Calculated properties

Q: What does ωB97M-V/SMD//B3LYP-D4 give for the first transition state in the aqueous cleavage of the Si-Si bond of Si(OH)3-SiH3 (a cluster model of silicon) by F⁻ (4 further explicit waters, etchant at 1 mol/L, associative path; at this point: Si-F forms)?
A: The Si–Si(leaving group) Wiberg bond index is 0.90, the IAO partial charge of the central Si is 1.52 e, the leaving Si atom charge (IAO) is 0.32 e and the Wiberg bond order (WBO) of the forming silicon–fluorine bond is 0.21.